First-principles data

compound & space group & system & theory & result \\
\hline
Hg$_3$Yb & P6$_3$/mmc & - & DFT-r2SCAN & plasma frequency 5.34 eV; rms Fermi velocity 6.98 ×10⁵ m/s; resistivity times mean free path 12.7 ×10⁻¹⁶ Ω m²; lowest plasma frequency 5.32 eV; highest plasma frequency 5.35 eV; resistivity times mean free path along best axis 12.1 ×10⁻¹⁶ Ω m² \\
CrCuSrTe$_3$ & P2$_1$/m & - & r2SCAN+rVV10 & distance to the next valence band of its spin 0.01 eV \\
Al$_5$Rh$_4$Nb & P4/mmm & - & DFT-r2SCAN & shear modulus 107 GPa; Young's modulus 273 GPa; Poisson ratio 0.27; density 7.64 g/cm³; hydrostatic bulk modulus 197 GPa; universal anisotropy index 0.15 \\
InCs$_4$Cl$_5$ & I4 & - & r2SCAN+rVV10 & electron mass (in the ab plane) 3.1 m_e; electron mass (along c) 0.38 m_e \\
CoMgLa$_2$Sb & P4/mmm & 121Sb Mössbauer parameters & r2SCAN+rVV10 & isomer shift against InSb (Sb) 0.94 mm/s; quadrupole coupling (Sb) -0.39 mm/s; field gradient Vzz (Sb) 0.88 ×10²¹ V/m²; field gradient's asymmetry (Sb) 0.00 \\
KHF & C2/m & - & r2SCAN+rVV10 & mean Bader charge (K) 0.87 e; mean Bader charge (H) -0.01 e; mean Bader charge (F) -0.87 e \\
Bi2MoO6 & P42/mnm & - & DFT-r2SCAN & mean Bader basin volume (Bi) 17.8 Å³; mean Bader basin volume (Mo) 8.7 Å³; mean Bader basin volume (O) 14.3 Å³ \\
FePt4 & C2 & - & DFT-r2SCAN & elastic constant (C44) 85.9 GPa; elastic constant (C55) 70.9 GPa; elastic constant (C66) 48.2 GPa; elastic constant (C15) -15.8 GPa; elastic constant (C25) 5.3 GPa; elastic constant (C35) 15.1 GPa \\